Computed values

## amorphous GaZnO_x (Ga/Zn = 5/1), Ga atom (bonded to 4 O; to 5 O without the defect; 2.19 Å from the defect) at an O vacancy (charge +2; the missing O was bonded to 3 Ga; nearest metals Ga at 2.0 Å, Ga at 2.2 Å, Ga at 2.2 Å, Ga at 3.1 Å and Ga at 3.6 Å)
DFT (r2SCAN) results
remark: not checked against measurements; a learned potential made the glass; without the cell's charged background, about 0.2 eV higher per unit of positive charge; with the core hole its sign may differ
initial-state ΔBE(Ga 1s) vs. the Ga mean in the defect-free film: 0.64 eV
initial-state Ga 1s core-level binding energy shift relative to the same atom in the defect-free structure: 0.68 eV